DFT results

formula; space group; system; functional; remark; axial ⁴⁷Ti hyperfine coupling b (A∥ = a + 2b) [MHz]
wurtzite aluminum nitride; P6₃mc; beryllium-titanium pair (Be_Al–Ti_Al), charge -1, spin 1/2, about Cs symmetry, nucleus: Ti with 5 N at 1.91 to 2.74 Å, part of the defect and with the most spin; DD-PBE0 on HSE06 geometries; "transition-metal guests' couplings missed their lab check; the orbital term is left out, and may be large"; 15.9